Simulation summary

According to HSE06, substitutional Sc on the Si site (Sc_Si) in alpha-quartz SiO2 in #154 (charge 0, spin 1/2, about C1 symmetry, nucleus: O with 1 Si at 1.67 Å and 1 Sc at 2.11 Å, with the most spin) (remark: HSE06, which gave the structure, may spread the hole too far) has a site-projected net spin of p character (PAW sphere) of 0.652 electrons.
At the HSE06 level, substitutional Si on the Hf site (Si_Hf) in ferroelectric orthorhombic HfO2 (charge -1, spin 1/2, about C1 symmetry, nucleus: O with 1 Si at 1.71 Å and 2 Hf at 2.11 to 2.23 Å, 1.71 Å from the atom with the most spin) (remark: the electron may be partly the host's own) shows a site-projected net spin of p character (PAW sphere) of 0.033 electrons.
According to HSE06, N on O's site in MgO in Fm-3m (charge +2, spin 1/2, about C2v symmetry, nucleus: N with 1 O at 1.46 Å and 4 Mg at 1.98 to 2.33 Å, part of the defect and with the most spin) (remark: this charge is never the stable one) has a site-projected net spin of p character (PAW sphere) of 0.494 electrons.
At the HSE06 level, C on N's site next to C on Si's site in β-Si3N4 in P63/m (charge 0, spin 1/2, on the N site with 3 Si at a mean 1.73 Å, about Cs symmetry, nucleus: N with 3 Si at 1.73 to 1.74 Å, 2.93 Å from the atom with the most spin, mean of 2 alike) shows a site-projected net spin of p character (PAW sphere) of 0.007 electrons.
According to HSE06, the Sn-vacancy pair (Sn_In–V_Zn) in InGaZnO4 in #10 (Ga and Zn ordered in rows, charge 0, spin 1/2, on the In site with 6 O at a mean 2.19 Å, about C1 symmetry, nucleus: O with 2 Ga at 1.89 to 1.91 Å and 1 Zn at 2.04 Å, 2.71 Å from the atom with the most spin) (remark: this charge is never the stable one) has a site-projected net spin of p character (PAW sphere) of 0.027 electrons.
According to HSE06, the N-H pair (N_O–H_i) in ZnO (charge +1, spin 1/2, about Cs symmetry, nucleus: O with 4 Zn at 1.89 to 2.00 Å, 3.21 Å from the atom with the most spin) has a site-projected net spin of p character (PAW sphere) of 0.039 electrons.
According to HSE06, substitutional Cr on the Al site (Cr_Al) in alpha-Al2O3 (charge 0, spin 3/2, about C3 symmetry, nucleus: O with 3 Al at 1.85 to 1.99 Å and 1 Cr at 1.99 Å, 1.99 Å from the atom with the most spin, mean of 3 alike) has a site-projected net spin of p character (PAW sphere) of -0.004 electrons.
At the HSE06 level, substitutional N on the O site (N_O) in hexagonal GeO2 (charge 0, spin 1/2, about C1 symmetry, nucleus: O with 2 Ge at 1.74 to 1.75 Å, 2.89 Å from the atom with the most spin) shows a site-projected net spin of p character (PAW sphere) of 0.018 electrons.
According to HSE06, the Mg-vacancy pair (Mg_In–V_O) in bixbyite In2O3 in #206 (charge +2, spin 1/2, on the In site with 6 O at a mean 2.19 Å, about C1 symmetry, nucleus: O with 1 Mg at 2.03 Å and 2 In at 2.26 to 2.27 Å, with the most spin) has a site-projected net spin of p character (PAW sphere) of 0.526 electrons.
According to HSE06, a vacancy of Si in HfSiO4 in I41/amd (charge -2, spin 1, about C2 symmetry, nucleus: O with 2 Hf at 2.05 to 2.13 Å and 1 O at 2.22 Å, with the most spin, mean of 2 alike) (remark: this charge is never the stable one) has a site-projected net spin of p character (PAW sphere) of 0.706 electrons.
According to HSE06, substitutional P on the Al site (P_Al) in AlN (charge -3, spin 1/2, about C1 symmetry, nucleus: N with 3 Al at 1.79 to 1.80 Å, 2.65 Å from the atom with the most spin) (remark: this charge is never the stable one) has a site-projected net spin of p character (PAW sphere) of 0.091 electrons.